First-principles data

[PET-OMat-S (machine-learned potential)] Co2NiCuAl4 [P4mm], substitutional Fe impurity at the Ni site, sublattice concentration 1/4: substitution energy = 0.6 eV
[hybrid DFT (HSE06)] BaZn2AlSn [I4mm], substitutional In impurity at the Al site, sublattice concentration 1/5: substitution energy = -0.2 eV
[hybrid DFT (HSE06)] Mg2Cd3STe4 [Cm], substitutional Au impurity at the Mg site, sublattice concentration 1/6 (remark: doubtful: it includes the strain energy of another functional's geometry): substitution energy = 3.2 eV
[DFT (PBEsol)] Heusler NbCo2Al [Fm-3m], Fe substituting for Co, 1 in 16: substitution energy = 0.1 eV
[PET-OMat-S (machine-learned potential)] Ag2SnTe3 [Fdd2], I substituting for Te (site 1 of 3), 1 in 12: substitution energy = 0.1 eV
[hybrid DFT (HSE06)] Ba2LaRuO6 [P-1], substitutional Na impurity at the Ba site, sublattice concentration 1/6 (remark: not the ground state; doubtful: it includes the strain energy of another functional's geometry): substitution energy = 4.7 eV
[hybrid DFT (HSE06)] Y2Rh3Cu [R-3m], substitutional Ag impurity at the Cu site, sublattice concentration 1/4: substitution energy = 0.6 eV
[hybrid DFT (HSE06)] Co3Si [P63/mmc], substitutional As impurity at the Co site, sublattice concentration 1/18: substitution energy = -0.4 eV